Simulation summary

Within AM05, SrAu8Ag3 (space group Cm) is found to have a density of states within about 0.4 eV of the Fermi level of 0.277 states/eV per atom.